* rutile HfO2 [No. 136], N substituting for O (N_O), substitution level 1/16: PBE+rVV10L net spin magnetization integrated over the cell 1 μ_B, highest spin magnetic moment among all atomic sites 0.499 μ_B
* Ga2TeSe [No. 160], As substituting for Se (As_Se), doped with 7.69% arsenic, biaxially strained by -0.5% in the ordered crystal's own (0001) plane: PBE+D3(BJ) lattice constant a 3.919 Å, c-axis lattice parameter 24.08 Å, average distance from the dopant site to its 3 nearest neighbors 2.468 Å, relative change in mean atomic volume -1.266 %
* (010)-oriented ZrTiO4 surface [No. 7], 5.0 Å thick layer: DFT-PBEsol ionization energy 7.70 eV
* SnO [No. 31], nanosheet, 4-layer-thick film: PBE+D3(BJ) ionization energy 4.88 eV; vs observed: SnO (P4/nmm): ionisation energy = 4.65 eV (film, p-type, measured in air, photoelectron spectroscopy in air)
* InAlO3 [No. 161]: HSE06@PBE calculated maximum gap around the Fermi energy 4.034 eV, calculated occupied-unoccupied gap 4.034 eV
* TlGa3Ge4Te4 [Cm], sheet, 1 layer: PBEsol+D3 (remark: doubtful) electron affinity χ 4.28 eV
* GaAl3O6 [No. 148], Cd substituting for Ga (Cd_Ga), substitution level 1/4: PBE+D3 (remark: doubtful: it includes the strain energy of another functional's geometry) substitutional energy 4.31 eV
* PbHfS3 [No. 62]: PET-OMAD-S+D3(BJ) (machine-learned potential) E_f -1.30 eV atom⁻¹
* (010)-oriented CsRbLu2Se4 surface [No. 12], 6.3 Å thick layer: DFT-PBE specific surface energy 0.51 J/m²
* (010)-oriented RuMnO4 surface [No. 65], 6.4 Å thick layer: MACE-MPA-0 (machine-learned potential) specific surface energy 0.32 J/m²
* PbSiAs2 [R3m], sheet, 1 layer: PBE+D3(BJ) cleavage energy Ecl 0.26 J/m²
* Hf3ZrSe8 [No. 164], nanosheet, 2-layer-thick film: HSE06@PBE calculated lowest direct band-gap energy E_dir 1.151 eV